Compound  Symmetry  Case  Functional  Remark  Result
a free-standing (010) film of 6 cation layers cut from antipolar orthorhombic (Pbca) HfO2  -  indexed on a 10.0 × 5.2 × 5.0 Å cell, at -3% biaxial strain, bare  r2SCAN+rVV10  not checked against measurements  average Bader charge on the cations of cation plane 1, counting inwards from the surface (mean of the two sides) 2.56 e; average Bader charge on the cations of cation plane 2, counting inwards from the surface (mean of the two sides) 2.64 e; average Bader charge on the cations of cation plane 3, counting inwards from the surface (mean of the two sides) 2.65 e
surface decomposition of CF$_3$CCHC(CF$_3$)O* to CF$_3$CCHC(CF$_2$)O* + F* on the Al termination of θ-CuAl$_2$(001)  -  -  harmonic transition-state theory on r2SCAN+rVV10//rev-vdW-DF2  the same calculation in rev-vdW-DF2 missed its lab check on barriers  log10 of the site-normalized backward rate constant in s⁻¹ at unit coverages, 300 °C -7.9
(001) face of silicon (2×1 structure, rest of the surface covered with H)  -  band of the rock of SiH3 bonded to Si (2 modes per cell) at the reacting site after the step Si2H6(g) → SiH3* + SiH3* (at neighbouring atoms of two dimers in one row (bare Si and bare Ge)), computational cell 2.4 nm² in area  DFT (PBEsol)  the product may have lower forms  harmonic vibrational frequency (intensity-weighted average) 488 1/cm
SiCl$_2$(CH$_3$)$_2$* on Ir(111)  -  -  optB88-vdW//rev-vdW-DF2  the same calculation in rev-vdW-DF2 missed its lab check  E$_{ad}$ (negative = bound) -0.66 eV; formation energy ΔE$_f$ with respect to gaseous CH$_4$, SiH$_4$, HCl and H$_2$ -2.15 eV
isolated neutral Sc–Re atom pair  -  lowest-lying state found, measured from the free-atom dissociation limit  scalar-relativistic Hartree-Fock  not checked against measurements  E$_{int}$ at R = 0.7 Å 651.9 eV; E$_{int}$ at R = 0.8 Å 381.2 eV; E$_{int}$ at R = 0.9 Å 227.4 eV
GaAs  -  aluminum at the gallium position (Al$_{\mathrm{Ga}}$), defect conc. 1E20/cm³, charge 0  HSE06 (partly with r2SCAN force constants) + T-matrix and Boltzmann transport  the same calculation in r2SCAN missed its lab check  phononic thermal conductivity k$_{ph}$ at 200 K 61.1 W/mK; phononic thermal conductivity k$_{ph}$ at 400 K 29.5 W/mK; phononic thermal conductivity k$_{ph}$ at 600 K 19.0 W/mK
reaction Rh(EtCp)* + O* → Rh(cyclo[C(CHCH3)CHCHCHCH])* + OH* on Rh(111)  -  -  r2SCAN+rVV10//rev-vdW-DF2  this method puts whole depositions too far uphill; the slab's lower magnetic state isn't used  reaction energy E$_{rxn}$, non-interacting separate adsorbates -0.18 eV
amorphous phase of InGaZnO$_4$ (270 K/ps quench)  -  In atom (neighbours O at 2.09, 2.12, 2.20, 2.20, 2.27 and 2.29 Å; nearest metal Ga at 3.05 Å; 3.47 Å from the defect) at an O vacancy holding one H (charge 0; as H on metal; the missing O was bonded to 1 In, 1 Ga and 2 Zn; nearest metals Ga at 1.9 Å, Zn at 2.4 Å, Zn at 2.5 Å, In at 2.9 Å and Ga at 3.4 Å)  LAK on r2SCAN geometries  a learned potential made the glass; this form is never the stable one in HSE06  integrated s spin density within the atom's PAW sphere 0.002 electrons; p contribution to the atom's net spin in its projector augmented-wave (PAW) sphere 0.004 electrons; atomic d spin population ρ$_d$ within the PAW radius 0.001 electrons
NbRh$_3$  P6$_3$/mmc  r2SCAN-optimized geometry  HSE06 + Boltzmann transport with a constant relaxation time  the same calculation in r2SCAN missed its lab check on Hall coefficients for a constant mean free path; may not be converged  weak-field ordinary Hall coefficient at 295 K with the magnetic field along the a axis 2.09 ×10⁻¹⁰ m³/C; 295 K low-field ordinary Hall coefficient (B along c, electrons negative, holes positive) 4.94 ×10⁻¹⁰ m³/C; low-field ordinary Hall constant at 295 K, averaged over field directions (positive if hole-like) 3.04 ×10⁻¹⁰ m³/C
dried amorphous SiO$_2$ substrate with exposed, strained silicon sites and 1.4 × 10¹⁴ free OH groups per cm²  -  surface Si atom (bonded to 3 O, and to O of the adsorbate; 1.5 Å below the adsorbate-free surface's top heavy atom) beside reacted tBuCOOH (split into C5H9O2 (on Si) and H (on O)), θ = 0.69 nm⁻²  PBEsol ΔSCF on r2SCAN+rVV10 geometries  its lab check passed, but had no case like this; one small patch, and a learned potential made the glass; the surface is metastable, as it has a lower form; other products may be lower  Si 2p3/2 core ionization energy (relative to the vacuum level of the surface with no adsorbate, calibrated using one experimental peak) 108.86 eV; Si 2p3/2 CLS relative to the substrate component 0.29 eV
the gas-phase dissociation AsEt → As + C2H5  -  -  ωB97M-V//ωB97X-D3(BJ)  not checked against measurements  0 K bond dissociation energy 2.26 eV
Ru/o-Hf$_{0.5}$Zr$_{0.5}$O$_2$/Ru stack in short circuit ((111)-oriented Pca2_1 film, (0001)-oriented metal)  -  6 cation planes thick, ordered alloy, hcp Ru strained to fit the film, abrupt single-domain model, polarization counted from cubic fluorite, with 1/2 F added for each outermost cation at its top interface, at the bottom electrode  RPBE on r2SCAN+rVV10 geometries  the same calculation in r2SCAN+rVV10 missed its lab check; includes any change in the interface's bonding  Φ$_n$(P away from electrode) − Φ$_n$(P toward electrode) -0.16 eV
Ge  Fd$\bar{3}$m  intrinsic stacking fault (ISF) on (111), free-hole density of 10×10²⁰ /cm³  PBEsol on r2SCAN geometries  not checked against measurements  planar fault energy 65.6 mJ/m²
amorphous Rh65B35  -  melt-quenched  DFT (PBEsol)  not fully relaxed; a learned potential made the glass  B-to-closest-B separation (typ.) 2.67 angstrom; typical B-to-nearest-Rh distance 2.08 angstrom; Rh-to-closest-Rh separation (typ.) 2.63 angstrom
Si dangling bond back-bonded to two Si and one O near the interface of the HfO$_2$/SiO$_2$/Si(001) stack  -  0.6 Å into the Si from interface 1, the upper (001) face of Si against SiO2, total charge 0, reaction: Si• + H2 → Si-H + H  LC-ωPBE  one path at one site in one model; the released atom ends up bonded, not free; the same calculation in HSE06 missed its lab check  activation barrier in the forward direction 1.44 eV; E$_a$,rev 0.90 eV; E$_{FS}$ − E$_{IS}$ 0.55 eV
gas-phase dissociation WCp(CO)2(NO) → W(CO)2(NO) + Cp  -  -  B2GP-PLYP-D3(BJ)//ωB97X-D3(BJ)  not checked against measurements; spin-contaminated  0 K bond dissociation energy 6.21 eV
Ba,Nb-codoped polar orthorhombic ZrO$_2$ (Pca2₁) with 3.12% Ba and 6.25% Nb on the cation sites  -  fully relaxed, single Zr$_{29}$Nb$_2$BaO$_{64}$ SQS  r2SCAN+rVV10  -  Bader charge of Nb (average) 2.88 e; Bader charge of Zr (average) 2.69 e; Bader charge of Ba (average) 1.54 e; Bader charge of O (average) -1.33 e
gaseous RuEt(CO)2  -  name: dicarbonyl(ethyl)ruthenium  ωB97X-D3(BJ)  -  shortest centre–ligand Ru–C bond distance 1.865 angstrom; longest Ru–C distance from the central atom to a ligand 2.088 angstrom; smallest carbon–ruthenium–carbon angle 94 deg; maximum C-Ru-C angle 165 deg
amorphous Si$_3$N$_4$ with surface densities of 4.3 NH$_2$ and 4.3 NH per nm²  -  reaction [C2F3O2]* + Ru(tmm)(CO)3 → [C2F3O2]Ru(tmm)(CO)2* + CO (Ru(tmm)(CO)3 = tricarbonyl(trimethylenemethane)ruthenium) at a full inhibitor layer of CF3COOH (bound by CF3COOH + NH2* → C2O2F3* + NH3; 3.4 per nm²), less one molecule per cell,, surface cell area 1.16 nm², p = 10 Pa  transition-state theory on ωB97M-V//r2SCAN+rVV10  not checked against measurements; an unconfirmed saddle; its edge-sharing tetrahedra may be unusually reactive; one patch of a glass that a learned potential made; the slab has a lower form; with estimated vibrations  log10 of the first-order rate constant for reaction of the adsorbed species, in s⁻¹, at 250 °C -3.0
AlBr_ads → Al_ads + Br_ads on the (110) surface of tungsten  -  -  rev-vdW-DF2  this method missed its lab check; an earlier saddle may be higher  reaction barrier measured from the adsorbed reactant 0.20 eV; apparent activation energy relative to the gas-phase reactant -2.65 eV
cubic Y$_2$O$_3$  Ia$\bar{3}$  oxygen self-interstitial (O$_{\mathrm{i}}$), charge +1, spin 1/2, about C1 symmetry, nucleus: O with 1 O at 1.32 Å and 3 Y at 2.29 to 2.97 Å, part of the defect and with the most spin  HSE06 hybrid DFT  -  isotropic part of the ¹⁷O hyperfine tensor -44.8 MHz; anisotropic ¹⁷O hyperfine coupling constant b (A∥ = a + 2b) -93.6 MHz; quadrupolar coupling constant χ of oxygen-17 15.1 MHz; EFG asymmetry parameter η 0.81; ∫(ρ↑ − ρ↓) dV over the atom's Voronoi cell 0.527 electrons; PAW-sphere s spin population of the atom 0.009 electrons
GaP  -  hydrogen interstitial (H$_{\mathrm{i}}$), charge 0, spin 1/2, about C3v symmetry, nucleus: P with 4 Ga at 2.36 to 2.37 Å, 2.37 Å from the atom with the most spin, mean of 3 alike  r2SCAN on HSE06 geometries  this charge is never the stable one; the isotropic part lacks core polarization  ³¹P isotropic hyperfine interaction a$_{iso}$ 79.2 MHz; dipolar ³¹P hyperfine coupling T (A∥ = A$_{iso}$ + 2T) 11.5 MHz
TaN  P$\bar{6}$m2  helium interstitial (He$_{\mathrm{i}}$), helium pressure of 1 bar, provided no compound is formed  r2SCAN+rVV10 on rescaled r2SCAN geometries  not checked against measurements  log₁₀ solubility of He (He/host atomic ratio) at 100 °C -77.4; log₁₀ solubility of He (He/host atomic ratio) at 400 °C -46.1; log₁₀ solubility of He (He/host atomic ratio) at 800 °C -31.5
an isolated pair of neutral Br and Rb atoms  -  lowest electronic state found, relative to the separate atoms  scalar-relativistic LDA  not checked against measurements  E$_{int}$ at R = 0.7 Å 645.4 eV; E$_{int}$ at R = 0.8 Å 397.6 eV; E$_{int}$ at R = 0.9 Å 258.9 eV; E$_{int}$ at R = 1 Å 173.7 eV; E$_{int}$ at R = 1.1 Å 117.7 eV; E$_{int}$ at R = 1.2 Å 80.10 eV